Q: What does PBEsol on r²SCAN geometries give for an Cu atom dissolved interstitially in amorphous Si3N4 (averaged over cells with only the lowest-energy site of each counted) (remark: not checked against measurements; a learned potential made the glass; the guest binds to a flaw of the glass in some cells; inside a band)?
A: The ε(2+/+) − Ev is -0.25 eV.

Q: What does DFT-HSE06 give for a Zr atom occupying an Al lattice site in Al7BN8 (#8) (atomically ordered alloy, substitution at the 4b Wyckoff site, 4 neighbouring N atoms, average site–N distance 1.90 Å) (remark: less sure for a partly filled d or f shell; a charge may not be stable; the carriers may be the host's own; the host's gap may be too narrow; this method missed its lab check)?
A: The ε(−/3−) − Ev is 5.00 eV and the Ec − ε(−/3−) is 0.05 eV.